First-principles data

When Cu1 La2 Ni4 Si3 (P-4m2) is calculated with DFT (LDA) (remark: doubtful: it includes the strain energy of another functional's geometry), the enthalpy of formation is -0.7 eV atom⁻¹.
We ran hybrid DFT (HSE06) on As1 B1 Zr2 (Cmcm) and found that its enthalpy of formation is -0.9 eV atom⁻¹.